First-principles data

## AgAuCd₄Ga₂O₈ [C2, #5]
SCAN+rVV10 results
remark: doubtful: it includes the strain energy of another functional's geometry
formation energy: -1.2 eV per atom

## SnGe₄Si(1 0 0) surface [I4̄m2, #119], 4.1 Å thick hydrogen-passivated film
HSE06 results
ionization energy: 5.1 eV

## In₅Ga₂Te₅Se₂ [Cm, #8], Bi_In (site 4 of 5), substituted fraction x = 1/15
SOGGA results
remark: doubtful: it includes the strain energy of another functional's geometry
substitutional energy: 0.3 eV

## ordered CdSe₀.₅Te₀.₅(1 1 0) surface [Pmn2₁, #31], thickness t = 8.0 Å
TPSS results
CBM depth below vacuum: 4.3 eV

## MgTi2Sn [P4/mmm]
PBEsol results
K0: 98 GPa

## Ti₈AgAuGa₆ [I4/mmm, #139]
PBEsol results
mean density of states in a window of roughly ±0.4 eV centred on EF: 0.809 states/eV per atom
Ti₄AuGa₃–Ti₄AgGa₃ mixing energy (P4/mmm endmembers as reference): -4.621 meV/atom

## LaNi₃Cu₂ [P6/mmm, #191], neutral v_Cu, 36-atom supercell, elemental reference states
WC results
remark: doubtful: it includes the strain energy of another functional's geometry
formation enthalpy: 1.2 eV

## Mo₂Si₅C₇ [R3m, #160], P_Si (site 4 of 5), doped with 20% phosphorus
r²SCAN results
mean density of states in a window of roughly ±0.4 eV centred on EF: 0.268 states/eV per atom

## CsLuTe₂(112̄0) surface [P6₃/mmc, #194], thickness t = 11.0 Å
HSE06 results
calculated minimum vertical band gap: 2.218 eV

## NbFeIrAl [F-43m], neutral Ir-on-Nb antisite, 32-atom cell
PBEsol results
mean outward relaxation of the nearest neighbours around the defect: 0.006 Å
maximum atomic displacement in the host lattice: 0.060 Å

## V4GeSiN2 [P-6m2], (11-20) surface, 7.3 Å film
r²SCAN results
work function: 4.2 eV

## ordered Sn₀.₅Ge₀.₅Te(0 1 0) surface [Cm, #8], thickness t = 6.4 Å
HSE06 results
ionization energy: 4.7 eV

## RbAg₃Se₂ [C2/m, #12]
HSE06 results
calculated VBM–CBM gap: 0.9 eV

## Hf5C4N [I4/m], (110) surface, 10.3 Å film
r²SCAN results
mean NN distance: 2.187 Å
slab thickness between the outermost nuclei: 9.159 Å
shortest nearest-neighbor distance: 2.087 Å

## LaCrCl2F4 [I4/mmm]
PBEsol results
direction-averaged hole mass mh (harmonic mean): 7.858 m_e
highest Gamma-point phonon wavenumber of the calculated cell: 573.6 cm-1
maximum local spin moment: 2.470 μB

## Rb₂AuCl(101̄0) surface [R3̄m, #166], thickness t = 8.1 Å
r²SCAN results
ionization energy: 3.2 eV

## CuSeO₄ [C2/c, #15]
PBEsol results
maximum local spin moment: 0.613 μB
experiment: CuSeO4 (Pnma): ordered moment = 0.9 μB (for Cu, 7.2 K)

## Hf₃S₂Se₃Te [Cm, #8], atomically thin sheet, 1L
vdW-DF3-opt1 results
ionization energy: 5.2 eV

## Rh₃PtAl₄ [P4/mmm, #123], neutral Rh_Al (next to 8 Rh), supercell size: 32 atoms
r²SCAN+SOC results
mean density of states in a window of roughly ±0.4 eV centred on EF: 0.412 states/eV per atom

## Sb₄Te₃ [R3̄m, #166], Hf_Sb (6-fold site), substituted fraction x = 1/16
rev-vdW-DF2 results
remark: doubtful: it includes the strain energy of another functional's geometry
substitutional energy: -1.0 eV

## Au₂SnSb(112̄0) surface [R3̄m, #166], thickness t = 4.1 Å
HSE06 results
mean density of states in a window of roughly ±0.2 eV centred on EF: 0.333 states/eV per atom

## LaY₂BiTe₂ [C2/m, #12]
r²SCAN results
average distance between La and its 6 nearest neighbours: 3.230 Å

## ThSiSe [I4/mmm, #139], Ni_Si, substituted fraction x = 1/10
GAM results
remark: doubtful: it includes the strain energy of another functional's geometry
substitutional energy: 0.8 eV

## Mg₄Sn₃Ge₃O₁₆ [P3m1, #156], neutral Hᵢ, 26-atom supercell, elemental reference states
r²SCAN results
formation enthalpy: 1.2 eV